First-principles data

PuCuZnP2 in P3m1 was studied in r2SCAN, where its calculated bandgap equals 0.0 eV.